Computed values

formula, symmetry, method, remark, result
Ba₂Sr₃Bi₃, P6₃/mcm, r2SCAN+rVV10, -, average volume per atom 40.8 Å³ per atom
Ni₈Ge₂Si, Immm, r2SCAN meta-GGA, -, stiffness matrix element C11 291 GPa; stiffness matrix element C12 177 GPa; stiffness matrix element C13 173 GPa; stiffness matrix element C22 246 GPa; stiffness matrix element C23 161 GPa; stiffness matrix element C33 250 GPa
Ca₂PdZn₃Ge₄, P4̄m2, r2SCAN meta-GGA, -, per-atom electron population of the occupied Pd(4d) states 9.4; DOS-weighted average of E − E_F over occupied Pd 4d states -3.28 eV; per-atom electron population of the occupied Zn(3d) states 9.9; DOS-weighted average of E − E_F over occupied Zn 3d states -7.77 eV; per-atom electron population of the occupied Ge(4s) states 1.7; DOS-weighted average of E − E_F over occupied Ge 4s states -8.63 eV
K₃SbBr₂F₆, C2/m, r2SCAN meta-GGA, -, average volume per atom 25.1 Å³ per atom
C9H11ClCu2O10, Cmcm, r2SCAN+rVV10, -, VB effective density of states at 300 K 8e+20 per cm³; spacing between the uppermost valence band and the next one of like spin 0.00 eV
BaCuIn₆, P4/mmm, r2SCAN meta-GGA, -, "real part of the relative permittivity at 633 nm -5.4; optical dielectric constant (imaginary part, 633 nm) 26"
KRuBr₅, P1̄, r2SCAN+rVV10, -, V_zz(K) 0.74 ×10²¹ V/m²; η_Q(K) 0.21; K quadrupolar coupling constant C_Q (absolute value) 1.08 MHz; highest-frequency K NQR line 0.544 MHz
Li₆Zr₂O₇, C2/c, r2SCAN meta-GGA, -, valence-band separation E_v1 − E_v2 0.00 eV
Y₂RhPt₃In₂, P3m1, r2SCAN meta-GGA, -, orbital-resolved DOS at E_F for Y 4d (eV⁻¹ per Y atom) 0.50; orbital-resolved DOS at E_F for Rh 4d (eV⁻¹ per Rh atom) 0.39; orbital-resolved DOS at E_F for Pt 5d (eV⁻¹ per Pt atom) 0.16; orbital-resolved DOS at E_F for In 5s (eV⁻¹ per In atom) 0.052; orbital-resolved DOS at E_F for In 5p (eV⁻¹ per In atom) 0.42
Ca2Pd2Zn3, C2/m, r2SCAN meta-GGA, "metallic, and in good metals electrons carry most of the heat", "bulk-to-shear modulus ratio 2.42; longitudinal wave velocity 3.96 km/s; transverse sound velocity 2.04 km/s; Debye sound velocity v_D 2.29 km/s; T_D 253 K; κ_L,min 0.62 W/(m K)"
CoRu₂Al₃, P4/mmm, r2SCAN meta-GGA, -, orbital-resolved DOS at E_F for Co 3d (eV⁻¹ per Co atom) 0.65; orbital-resolved DOS at E_F for Ru 4d (eV⁻¹ per Ru atom) 1.26; orbital-resolved DOS at E_F for Al 3p (eV⁻¹ per Al atom) 0.14
CsZn2PuBr8, R-3, r2SCAN+U, -, size of the spin moment per plutonium atom with spin-orbit interaction included 4.66 Bohr magnetons; net spin moment μ_S from a spin-orbit calculation 4.86 μB per formula unit